trigonal Rb3Ce(AsO4)2 (P-3m1) by r²SCAN+U -> effective mass of electrons 15.00 mₑ
monoclinic RbCrUO6 (P2_1/c) by r²SCAN+U -> effective mass of electrons 49.00 mₑ